DFT results

LAK with a full core hole on r2SCAN geometries run on amorphous phase of In-Ga-Zn-O with 1:3:2 cation stoichiometry, O atom (neighbours Ga at 1.90 Å (which has 5 O), Ga at 1.94 Å (4 O), Zn at 2.18 Å (4 O), In at 2.25 Å (5 O); 1.91 Å from the defect) at an O vacancy (charge +2; the missing O was bonded to 3 Ga; nearest metals Ga at 1.9 Å, Ga at 1.9 Å, Ga at 2.4 Å, Zn at 2.7 Å and Zn at 3.1 Å) (remark: such values missed their lab check; a learned potential made the glass) finished: ΔE_onset (O K-edge XAS, relative to the same atom without the defect) = 0.75 eV, defect-induced shift of the same atom's O K-edge absorption centroid = -0.04 eV
r2SCAN with a full core hole run on amorphous In-Ga-Zn oxide (In:Ga:Zn = 2:1:2), hydroxyl's O at interstitial H (charge +1) (remark: such values missed their lab check; a learned potential made the glass; some sites aren't minima in HSE06; some sites include a lasting rearrangement of the glass) finished: O K-edge XANES onset energy shift with respect to the same atom in the defect-free host, 14-site average = 1.72 eV, O K-edge absorption onset shift relative to the same atom without the defect, minimum over 14 sites = 1.19 eV, edge-onset shift ΔE in the O K-edge absorption spectrum versus the same atom in the defect-free host, highest of 14 sites = 2.42 eV, 1σ(ΔE_onset) for O K-edge absorption over 14 sites = 0.42 eV, O K-edge XAS onset shift vs. the same atom without the defect (mean of the 3 sites with 2 In and 1 Zn nearest neighbors) = 1.82 eV, O K-edge XAS onset shift vs. the same atom without the defect (mean of the 3 sites with 1 In and 1 Zn nearest neighbors) = 1.41 eV
r2SCAN with a full core hole run on amorphous phase of In-Ga-Zn-O with 10:1:1 cation stoichiometry, O atom (of a hydroxyl; neighbours In at 2.16 Å (which has 6 O), In at 2.16 Å (6 O), Zn at 2.39 Å (5 O); H at 0.985 Å; 0.98 Å from the defect) at interstitial H (charge +1; as a hydroxyl; nearest metals Zn at 2.2 Å, In at 2.5 Å, In at 2.6 Å, In at 2.7 Å and In at 2.9 Å) (remark: such values missed their lab check; a learned potential made the glass) finished: ΔE_onset (O K-edge XAS, relative to the same atom without the defect) = 2.35 eV, defect-induced shift of the same atom's O K-edge absorption centroid = 1.06 eV
r2SCAN with a full core hole run on amorphous In-Ga-Zn oxide (In:Ga:Zn = 1:1:4), O atom (neighbours Ga at 1.89 Å (which has 4 O), Zn at 1.96 Å (4 O), Zn at 2.04 Å (4 O), Zn at 2.09 Å (5 O); 2.46 Å from the defect) at an O vacancy (charge +2; the missing O was bonded to 1 In and 3 Zn; nearest metals Zn at 2.0 Å, Zn at 2.3 Å, In at 2.4 Å, Zn at 2.6 Å and Zn at 3.3 Å) (remark: such values missed their lab check; a learned potential made the glass) finished: ΔE_onset (O K-edge XAS, relative to the same atom without the defect) = 0.43 eV, defect-induced shift of the same atom's O K-edge absorption centroid = -0.28 eV
LAK with a full core hole on r2SCAN geometries run on InGaZnO₄ (amorphous), O atom (neighbours Zn at 1.96 Å (which has 4 O), Ga at 2.03 Å (5 O), In at 2.13 Å (5 O), In at 2.29 Å (6 O); 2.71 Å from the defect) at an O vacancy (charge +2; the missing O was bonded to 1 In, 1 Ga and 2 Zn; nearest metals Zn at 2.2 Å, Zn at 2.4 Å, In at 2.4 Å, Ga at 3.0 Å and In at 3.6 Å) (remark: such values missed their lab check; a learned potential made the glass; includes a lasting rearrangement of the glass) finished: ΔE_onset (O K-edge XAS, relative to the same atom without the defect) = 0.27 eV, defect-induced shift of the same atom's O K-edge absorption centroid = 0.28 eV
LAK with a full core hole on r2SCAN geometries run on amorphous phase of In-Ga-Zn-O with 2:1:1 cation stoichiometry, O atom (neighbours Ga at 1.82 Å (which has 4 O), Zn at 1.88 Å (4 O), Zn at 2.01 Å (4 O), Ga at 2.22 Å (5 O); 3.53 Å from the defect) at an O vacancy (charge +2; the missing O was bonded to 2 In and 2 Zn; nearest metals Zn at 1.8 Å, Zn at 2.1 Å, In at 2.3 Å, In at 2.7 Å and Ga at 3.3 Å) (remark: such values missed their lab check; a learned potential made the glass; includes a lasting rearrangement of the glass) finished: ΔE_onset (O K-edge XAS, relative to the same atom without the defect) = 0.22 eV, defect-induced shift of the same atom's O K-edge absorption centroid = 0.56 eV
LAK with a full core hole on r2SCAN geometries run on amorphous phase of In-Ga-Zn-O with 2:2:1 cation stoichiometry, O atom (of a hydroxyl; neighbours Ga at 1.83 Å (which has 4 O), In at 2.16 Å (6 O); H at 1.004 Å; 1.0 Å from the defect) at interstitial H (charge +1; as a hydroxyl; nearest metals Ga at 2.3 Å, Ga at 2.5 Å, Ga at 2.6 Å, In at 2.7 Å and In at 3.5 Å) (remark: such values missed their lab check; a learned potential made the glass; includes a lasting rearrangement of the glass) finished: ΔE_onset (O K-edge XAS, relative to the same atom without the defect) = 1.34 eV, defect-induced shift of the same atom's O K-edge absorption centroid = 1.31 eV
LAK with a full core hole on r2SCAN geometries run on amorphous In-Ga oxide (In:Ga = 3:1), O atom (neighbours Ga at 1.82 Å (which has 4 O), In at 2.08 Å (5 O), In at 2.13 Å (5 O); 2.39 Å from the defect) at an O vacancy (charge +2; the missing O was bonded to 4 In; nearest metals In at 2.4 Å, In at 2.5 Å, In at 2.6 Å, In at 3.1 Å and In at 3.2 Å) (remark: such values missed their lab check; a learned potential made the glass; includes a lasting rearrangement of the glass) finished: ΔE_onset (O K-edge XAS, relative to the same atom without the defect) = -0.26 eV, defect-induced shift of the same atom's O K-edge absorption centroid = -0.33 eV
LAK with a full core hole on r2SCAN geometries run on amorphous In-Ga oxide (In:Ga = 1:1), O atom (of a hydroxyl; neighbours Ga at 1.93 Å (which has 5 O), In at 2.12 Å (5 O); H at 0.993 Å; 0.99 Å from the defect) at interstitial H (charge +1; as a hydroxyl; nearest metals Ga at 2.4 Å, In at 2.6 Å, In at 2.6 Å, In at 2.9 Å and In at 3.2 Å) (remark: such values missed their lab check; a learned potential made the glass) finished: ΔE_onset (O K-edge XAS, relative to the same atom without the defect) = 1.93 eV, defect-induced shift of the same atom's O K-edge absorption centroid = 1.09 eV
r2SCAN with half a core hole run on amorphous phase of In-Ga-Zn-O with 3:1:2 cation stoichiometry, O atom (neighbours Ga at 1.82 Å (which has 4 O), In at 2.11 Å (5 O), Zn at 2.18 Å (4 O), In at 2.22 Å (6 O); 1.58 Å from the defect) at an O vacancy (charge +2; the missing O was bonded to 1 In, 2 Ga and 1 Zn; nearest metals Zn at 2.0 Å, In at 2.1 Å, Ga at 2.2 Å, Ga at 2.3 Å and In at 3.7 Å) (remark: such values missed their lab check; a learned potential made the glass; includes a lasting rearrangement of the glass) finished: ΔE_onset (O K-edge XAS, relative to the same atom without the defect) = -0.29 eV, defect-induced shift of the same atom's O K-edge absorption centroid = -0.17 eV
LAK with a full core hole on r2SCAN geometries run on amorphous phase of In-Ga-Zn-O with 1:1:2 cation stoichiometry, O atom (of a hydroxyl; neighbours Ga at 1.91 Å (which has 4 O), Zn at 2.00 Å (4 O); H at 0.968 Å; 0.97 Å from the defect) at interstitial H (charge +1; as a hydroxyl; nearest metals Ga at 2.4 Å, Zn at 2.5 Å, Ga at 3.2 Å, In at 3.3 Å and In at 3.6 Å) (remark: such values missed their lab check; a learned potential made the glass) finished: ΔE_onset (O K-edge XAS, relative to the same atom without the defect) = 2.01 eV, defect-induced shift of the same atom's O K-edge absorption centroid = 0.92 eV
LAK with a full core hole on r2SCAN geometries run on In₂O₃ (amorphous), O atom (neighbours In at 2.10 Å (which has 5 O), In at 2.10 Å (5 O), In at 2.10 Å (5 O); 3.16 Å from the defect) at an O vacancy (charge +2; the missing O was bonded to 3 In; nearest metals In at 2.1 Å, In at 2.1 Å, In at 2.3 Å, In at 3.5 Å and In at 3.6 Å) (remark: such values missed their lab check; a learned potential made the glass; includes a lasting rearrangement of the glass) finished: ΔE_onset (O K-edge XAS, relative to the same atom without the defect) = -0.03 eV, defect-induced shift of the same atom's O K-edge absorption centroid = -0.07 eV